{"formula": "V_O–N pair near the monoclinic HfO2(001)/amorphous SiO2 heterointerface", "case": "1.5 Å into the monoclinic HfO2 from interface 1", "xc": "hybrid DFT (HSE06)", "remark": "one site in one model; this method missed its lab check", "E_t − E_V (+2/0, m-HfO2) [eV]": 2.03, "E_t − E_V (0/-1, m-HfO2) [eV]": 2.20}